We ran r2SCAN+rVV10 on the reaction Sr-O + H2O → Sr-OH + H-O of one molecule with one Sr-O bond in amorphous SrTiO3 (at one 2.63 Å bond picked for a low transition state, with the attacked Sr bonded to 7 O, and the leaving O to 1 Ti and 3 Sr at angles of 90°, 118° and 145° to the bond) (remark: this method missed its lab check on reaction energies; a learned potential made the glass; other bonds change too; the search is unsure in glasses with a metal; the attacked bond doesn't fully break) and found that its free energy of reaction (each gas at 1 bar, 25 °C) is -0.64 eV, its free energy of reaction (each gas at 1 bar, 400 °C) is -0.03 eV and its free energy of reaction (each gas at 1 bar, 900 °C) is 0.74 eV.
We ran r2SCAN+rVV10 on the reaction Al-O + HF → Al-F + H-O of one molecule with one Al-O bond in glassy Al2SiO5 (single site chosen for a low-energy TS and product: bond length 1.7 Å, Al under attack bound to 4 O, departing O bound to 2 Al with a bond angle of 126°) (remark: this method missed its lab check on reaction energies; a learned potential made the glass; other bonds change too; the search is unsure in glasses with a metal; the molecule falls apart with no barrier; the attacked bond doesn't fully break) and found that its free energy of reaction (each gas at 1 bar, 25 °C) is -1.62 eV, its free energy of reaction (each gas at 1 bar, 400 °C) is -1.04 eV and its free energy of reaction (each gas at 1 bar, 900 °C) is -0.29 eV.
We ran r2SCAN+rVV10 on the reaction B-C + H2O → B-OH + H-C of one molecule with one B-C bond in H-containing amorphous SiBCN (8 at.% H, simulated as Si28B24N54C8H10) (at one 1.64 Å bond picked for a low transition state and for a low product, with the attacked B bonded to 1 N and 2 C, and the leaving C to 2 B and 2 Si at angles of 91°, 117° and 121° to the bond) (remark: this method missed its lab check on reaction energies; the glass is a bond-switching model; this glass's gap and easiest reactions may be those of defects; the molecule splits at another bond first) and found that its free energy of reaction (each gas at 1 bar, 25 °C) is -1.94 eV, its free energy of reaction (each gas at 1 bar, 400 °C) is -1.28 eV and its free energy of reaction (each gas at 1 bar, 900 °C) is -0.42 eV.
When the reaction Ca-O + H2O → Ca-OH + H-O of one molecule with one Ca-O bond in glassy CaMgSi2O6 (at one 2.45 Å bond picked for a low transition state and for a low product, with the attacked Ca bonded to 5 O, and the leaving O to 1 Si, 1 Mg and 1 Ca at angles of 98° and 137° to the bond) is calculated with r2SCAN+rVV10 (remark: this method missed its lab check on reaction energies; a learned potential made the glass; other bonds change too; the search is unsure in glasses with a metal), the free energy of reaction (each gas at 1 bar, 25 °C) is -0.64 eV, the free energy of reaction (each gas at 1 bar, 400 °C) is 0.01 eV and the free energy of reaction (each gas at 1 bar, 900 °C) is 0.85 eV.
When the reaction Ga-O + H2O → Ga-OH + H-O of one molecule with one Ga-O bond in glassy Ga2O3 (scission of a representative 1.84 Å bond, with 4 O around the attacked gallium and 3 Ga around the leaving oxygen, whose other bonds lie 114° and 114° from it) is calculated with r2SCAN+rVV10 (remark: this method missed its lab check on reaction energies; a learned potential made the glass; other bonds change too; the search is unsure in glasses with a metal; the attacked bond doesn't fully break), the free energy of reaction (each gas at 1 bar, 25 °C) is 0.37 eV, the free energy of reaction (each gas at 1 bar, 400 °C) is 1.04 eV and the free energy of reaction (each gas at 1 bar, 900 °C) is 1.89 eV.
When the reaction Al-O + H2O → Al-OH + H-O of one molecule with one Al-O bond in glassy Al3O3N (one representative 1.79 Å bond, attacked Al coordinated by 2 O and 2 N, leaving O by 3 Al at 89° and 131° to that bond) is calculated with r2SCAN+rVV10 (remark: this method missed its lab check on reaction energies; a learned potential made the glass; other bonds change too; the search is unsure in glasses with a metal; the attacked bond doesn't fully break), the free energy of reaction (each gas at 1 bar, 25 °C) is 1.43 eV, the free energy of reaction (each gas at 1 bar, 400 °C) is 2.08 eV and the free energy of reaction (each gas at 1 bar, 900 °C) is 2.92 eV.
We ran r2SCAN+rVV10 on the reaction Si-O + HF → Si-F + H-O of one molecule with one Si-O bond in BPSG with an atomic ratio B:P:Si = 3:2:14 (modeled as Si28B6P4O75) (attack on Si bonded to 4 O, cleaving one typical 1.61 Å bond to O that bridges 2 Si at 150°) (remark: this method missed its lab check on reaction energies; the glass is a bond-switching model) and found that its free energy of reaction (each gas at 1 bar, 25 °C) is 0.53 eV, its free energy of reaction (each gas at 1 bar, 400 °C) is 1.07 eV and its free energy of reaction (each gas at 1 bar, 900 °C) is 1.77 eV.
When the reaction Si-O + HF → Si-F + H-O of one molecule with one Si-O bond in a-SiO2 (normal density, bond-switching model) (attack on Si bonded to 4 O, cleaving one typical 1.61 Å bond to O that bridges 2 Si at 141°) is calculated with r2SCAN+rVV10 (remark: this method missed its lab check on reaction energies; the glass is a bond-switching model), the free energy of reaction (each gas at 1 bar, 25 °C) is 0.63 eV, the free energy of reaction (each gas at 1 bar, 400 °C) is 1.19 eV and the free energy of reaction (each gas at 1 bar, 900 °C) is 1.89 eV.
When the reaction Si-N + HF → Si-F + H-N of one molecule with one Si-N bond in amorphous hydrogenated silicon carbonitride (a-SiCN:H) containing 21 at.% hydrogen (Si46N32C26H28 model) (one representative 1.73 Å bond, attacked Si coordinated by 2 N and 2 C, leaving N by 3 Si at 121° and 122° to that bond) is calculated with r2SCAN+rVV10 (remark: this method missed its lab check on reaction energies; the glass is a bond-switching model; this glass's gap and easiest reactions may be those of defects; the attacked bond doesn't fully break), the free energy of reaction (each gas at 1 bar, 25 °C) is 1.29 eV, the free energy of reaction (each gas at 1 bar, 400 °C) is 1.87 eV and the free energy of reaction (each gas at 1 bar, 900 °C) is 2.63 eV.
When the reaction Si-H + NH3 → Si-NH2 + H2 of one molecule with one Si-H bond in amorphous hydrogenated silicon carbonitride (a-SiCN:H) containing 39 at.% hydrogen (Si36N22C28H54 model) (one representative 1.47 Å bond, attacked Si coordinated by 1 H and 3 N, leaving H by 1 Si) is calculated with r2SCAN+rVV10 (remark: this method missed its lab check on reaction energies; the glass is a bond-switching model), the free energy of reaction (each gas at 1 bar, with the by-product removed to the gas, 25 °C) is -0.42 eV, the free energy of reaction (each gas at 1 bar, with the by-product removed to the gas, 400 °C) is -0.31 eV and the free energy of reaction (each gas at 1 bar, with the by-product removed to the gas, 900 °C) is -0.24 eV.
We ran r2SCAN+rVV10 on the reaction Ta-O + NH3 → Ta-NH2 + H-O of one molecule with one Ta-O bond in amorphous Ta2O5 (at one 2.02 Å bond picked as typical, with the attacked Ta bonded to 6 O, and the leaving O to 2 Ta at an angle of 167° to the bond) (remark: this method missed its lab check on reaction energies; a learned potential made the glass; other bonds change too; the search is unsure in glasses with a metal; the attacked bond doesn't fully break) and found that its free energy of reaction (each gas at 1 bar, 25 °C) is 1.32 eV, its free energy of reaction (each gas at 1 bar, 400 °C) is 1.97 eV and its free energy of reaction (each gas at 1 bar, 900 °C) is 2.78 eV.
We ran r2SCAN+rVV10 on the reaction Si-N + HF → Si-F + H-N of one molecule with one Si-N bond in hydrogenated amorphous silicon nitride (SiN:H) with 20% H (modelled as Si44N62H26) (at one 1.8 Å bond picked as typical, with the attacked Si bonded to 4 N, and the leaving N to 3 Si at angles of 113° and 140° to the bond) (remark: this method missed its lab check on reaction energies; the glass is a bond-switching model; the attacked bond doesn't fully break) and found that its free energy of reaction (each gas at 1 bar, 25 °C) is 1.01 eV, its free energy of reaction (each gas at 1 bar, 400 °C) is 1.61 eV and its free energy of reaction (each gas at 1 bar, 900 °C) is 2.39 eV.
We ran r2SCAN+rVV10 on the reaction P=O + HF → P(F)-OH of one molecule with one P=O bond in phosphosilicate glass (P/Si molar ratio 0.125, simulated as Si32P4O74) (at a 1.45 Å bond chosen as representative, where the P under attack has four O neighbors at 1.45, 1.55, 1.55 and 1.59 Å and the O of the double bond is bonded to 1 P) (remark: this method missed its lab check on reaction energies; the glass is a bond-switching model) and found that its free energy of reaction (each gas at 1 bar, 25 °C) is 0.60 eV, its free energy of reaction (each gas at 1 bar, 400 °C) is 1.20 eV and its free energy of reaction (each gas at 1 bar, 900 °C) is 1.97 eV.
We ran r2SCAN+rVV10 on the reaction Si-CH3 + CH3OH → Si-OCH3 + CH4 of one molecule with one Si-CH3 bond in Si27C18O45H54 model of organosilicate glass (SiCOH) with a methyl-to-silicon ratio of 2:3 (attack on Si bonded to 3 O and 1 C, cleaving one typical 1.83 Å bond to C that carries 3 H and 1 Si, at 109°, 111° and 112° to that bond) (remark: this method missed its lab check on reaction energies; the glass is a bond-switching model) and found that its free energy of reaction (each gas at 1 bar, with the by-product removed to the gas, 25 °C) is -1.18 eV, its free energy of reaction (each gas at 1 bar, with the by-product removed to the gas, 400 °C) is -1.05 eV and its free energy of reaction (each gas at 1 bar, with the by-product removed to the gas, 900 °C) is -0.87 eV.
We ran r2SCAN+rVV10 on the reaction Si-Si + H2O → Si-OH + H-Si of one molecule with one Si-Si bond in Si40C44H60 model of a-SiC:H at 42 at% H (at one 2.39 Å bond picked for a low transition state, with the attacked Si bonded to 2 C and 2 Si, and the leaving Si to 1 H, 2 C and 1 Si at angles of 98°, 116° and 116° to the bond) (remark: this method missed its lab check on reaction energies; the glass is a bond-switching model) and found that its free energy of reaction (each gas at 1 bar, 25 °C) is -0.34 eV, its free energy of reaction (each gas at 1 bar, 400 °C) is 0.27 eV and its free energy of reaction (each gas at 1 bar, 900 °C) is 1.03 eV.
When the reaction Si-N + NH3 → Si-NH2 + H-N of one molecule with one Si-N bond in glassy Si4O5N2 (N bound to 3 Si is displaced from Si with 1 O and 3 N ligands, at a single representative 1.71 Å bond forming Si–N–Si angles of 113° and 119°) is calculated with r2SCAN+rVV10 (remark: this method missed its lab check on reaction energies; a learned potential made the glass; the attacked bond doesn't fully break), the free energy of reaction (each gas at 1 bar, 25 °C) is 2.27 eV, the free energy of reaction (each gas at 1 bar, 400 °C) is 2.90 eV and the free energy of reaction (each gas at 1 bar, 900 °C) is 3.70 eV.
We ran r2SCAN+rVV10 on the reaction In-O + H2O → In-OH + H-O of one molecule with one In-O bond in glassy In2O3 (one typical reaction site, bond length 2.15 Å, first shell of the attacked In: 5 O, of the leaving O: 4 In at 96°, 102° and 110° to the bond) (remark: this method missed its lab check on reaction energies; a learned potential made the glass; other bonds change too; the search is unsure in glasses with a metal; the molecule falls apart with no barrier; the attacked bond doesn't fully break; counted from a lower form of the glass) and found that its free energy of reaction (each gas at 1 bar, 25 °C) is 1.13 eV, its free energy of reaction (each gas at 1 bar, 400 °C) is 1.79 eV and its free energy of reaction (each gas at 1 bar, 900 °C) is 2.63 eV.
We ran r2SCAN+rVV10 on the reaction Zr-O + H2 → Zr-H + H-O of one molecule with one Zr-O bond in glassy ZrO2 (scission of a representative 2.13 Å bond, with 6 O around the attacked zirconium and 3 Zr around the leaving oxygen, whose other bonds lie 110° and 143° from it) (remark: this method missed its lab check on reaction energies; a learned potential made the glass; other bonds change too; the search is unsure in glasses with a metal; the attacked bond doesn't fully break) and found that its free energy of reaction (each gas at 1 bar, 25 °C) is 2.13 eV, its free energy of reaction (each gas at 1 bar, 400 °C) is 2.63 eV and its free energy of reaction (each gas at 1 bar, 900 °C) is 3.32 eV.
We ran r2SCAN+rVV10 on the reaction Si-O + H2O → Si-OH + H-O of one molecule with one Si-O bond in organosilicate glass (SiCOH) with one methyl group to three Si (modelled as Si30C10O55H30) (at one 1.6 Å bond picked as typical, with the attacked Si bonded to 4 O, and the leaving O to 2 Si at an angle of 145° to the bond) (remark: this method missed its lab check on reaction energies; the glass is a bond-switching model) and found that its free energy of reaction (each gas at 1 bar, 25 °C) is 0.81 eV, its free energy of reaction (each gas at 1 bar, 400 °C) is 1.43 eV and its free energy of reaction (each gas at 1 bar, 900 °C) is 2.22 eV.
When the reaction Si-CH3 + H2 → Si-H + CH4 of one molecule with one Si-CH3 bond in methyl-terminated OSG (SiCOH) with Me/Si = 1.0 (Si22C22O33H66 cell) (attack on Si bonded to 3 O and 1 C, cleaving one typical 1.85 Å bond to C that carries 3 H and 1 Si, at 110°, 111° and 112° to that bond) is calculated with r2SCAN+rVV10 (remark: this method missed its lab check on reaction energies; the glass is a bond-switching model), the free energy of reaction (each gas at 1 bar, with the by-product removed to the gas, 25 °C) is 0.02 eV, the free energy of reaction (each gas at 1 bar, with the by-product removed to the gas, 400 °C) is -0.02 eV and the free energy of reaction (each gas at 1 bar, with the by-product removed to the gas, 900 °C) is -0.02 eV.
We ran r2SCAN+rVV10 on the reaction Si-C + HF → Si-F + H-C of one molecule with one Si-C bond in organosilicate glass (SiCOH) with 25% of the bridging O atoms replaced by CH2 (Si32C16O48H32 supercell) (a single 1.86 Å bond, picked for its low TS energy, between the attacked Si (bound to 2 O, 2 C) and the leaving C (bound to 2 H, 2 Si, angles to the bond 105°, 106°, 126°)) (remark: this method missed its lab check on reaction energies; the glass is a bond-switching model) and found that its free energy of reaction (each gas at 1 bar, 25 °C) is -0.92 eV, its free energy of reaction (each gas at 1 bar, 400 °C) is -0.37 eV and its free energy of reaction (each gas at 1 bar, 900 °C) is 0.35 eV.
We ran r2SCAN+rVV10 on the reaction Si-O + HCl → Si-Cl + H-O of one molecule with one Si-O bond in amorphous Si2N2O (at one 1.63 Å bond picked as typical, with the attacked Si bonded to 2 O and 2 N, and the leaving O to 2 Si at an angle of 135° to the bond) (remark: this method missed its lab check on reaction energies; a learned potential made the glass; the molecule splits at another bond first) and found that its free energy of reaction (each gas at 1 bar, 25 °C) is 2.07 eV, its free energy of reaction (each gas at 1 bar, 400 °C) is 2.66 eV and its free energy of reaction (each gas at 1 bar, 900 °C) is 3.41 eV.
We ran r2SCAN+rVV10 on the reaction B-N + H2 → B-H + H-N of one molecule with one B-N bond in non-crystalline sp² BN (scission of a representative 1.44 Å bond, with 3 N around the attacked boron and 3 B around the leaving nitrogen, whose other bonds lie 110° and 119° from it) (remark: this method missed its lab check on reaction energies; the glass is a bond-switching model) and found that its free energy of reaction (each gas at 1 bar, 25 °C) is 1.07 eV, its free energy of reaction (each gas at 1 bar, 400 °C) is 1.57 eV and its free energy of reaction (each gas at 1 bar, 900 °C) is 2.24 eV.
When the reaction Si-F + H2 → Si-H + HF of one molecule with one Si-F bond in FSG (SiOF) with 7 at.% F (modeled as Si36F8O68) (scissile bond 1.58 Å, one site picked for low product energy, Si reaction center bound to 1 F and 3 O, departing F bound to 1 Si) is calculated with r2SCAN+rVV10 (remark: this method missed its lab check on reaction energies; the glass is a bond-switching model), the free energy of reaction (each gas at 1 bar, with the by-product removed to the gas, 25 °C) is 1.47 eV, the free energy of reaction (each gas at 1 bar, with the by-product removed to the gas, 400 °C) is 1.39 eV and the free energy of reaction (each gas at 1 bar, with the by-product removed to the gas, 900 °C) is 1.30 eV.